Simulation summary

| formula | space group | theory | m*_DOS,h (HSE06) [mₑ] |
|---|---|---|---|
| B3 magnesium telluride | - | HSE06 with spin-orbit coupling where it matters, at 300 K | 1.48 |
| In3CuSb2Te2 | #115 | HSE06 with spin-orbit coupling where it matters, at 300 K | 0.37 |
| BeCd3S4 | #121 | HSE06 with spin-orbit coupling where it matters, at 300 K | 1.02 |
| 4H-Ge | P63/mmc | HSE06 with spin-orbit coupling where it matters, at 300 K | 0.25 |